When Mg3N2 in Pbcn, No. 60 (bands: hse06, direction: fastest, kelvin: 600, field: 100, length: 50) is calculated with ensemble Monte Carlo (on r2SCAN's valleys corrected by HSE06), the average electron velocity over the first 50 nm at 100 kV/cm and 600 K is 1.20 10⁷ cm/s and the μe along the field (Monte Carlo, 600 K) is 160 cm²/Vs. We ran ensemble Monte Carlo (on r2SCAN's valleys corrected by HSE06) on MgZn4O5 in P3m1, No. 156 and found that its average electron velocity over the first 50 nm at 100 kV/cm and 600 K is 0.59 10⁷ cm/s and its drift velocity of electrons at 600 K in an electric field of 100 kV/cm is 0.63 10⁷ cm/s. When MgSnP2 in I-42d, No. 122 (bands: hse06, direction: fastest, kelvin: 600, field: 100, length: 50) is calculated with ensemble Monte Carlo (on r2SCAN's valleys corrected by HSE06), the average electron velocity over the first 50 nm at 100 kV/cm and 600 K is 0.52 10⁷ cm/s and the μe along the field (Monte Carlo, 600 K) is 380 cm²/Vs. We ran ensemble Monte Carlo (on r2SCAN's valleys corrected by HSE06) on o-P2O5 (bands: hse06, direction: fastest, kelvin: 600, field: 100, length: 50) and found that its average electron velocity over the first 50 nm at 100 kV/cm and 600 K is 0.23 10⁷ cm/s and its μe along the field (Monte Carlo, 600 K) is 24 cm²/Vs.